Within r²SCAN, the recoil ejection of SiO from the surface of Si0.5Ge0.5(100)-(2×1) with one H on each dimer atom, then O added at 6.5 per nm² (kick along the outward surface normal applied to SiO as a unit, bridging ligands included, 1 Si-Ge, 2 Si-O and 1 O-Si surface bonds, Si 2.45 Å beneath the topmost atom, 1.22 nm² supercell, T = 0 K) is found to have an initial length of the Si–Ge bond to the surface of 2.31 Å, an average Si-O bond length to the surface before the kick of 1.63 Å, an initial length of the O–Si bond to the surface of 1.63 Å, a pre-kick Si-O bond length in the group of 1.62 Å, a pre-recoil total Bader charge of the fragment of 0.96 e and an average QTAIM charge of the O atoms directly bonded to it before the impulse of -1.63 e.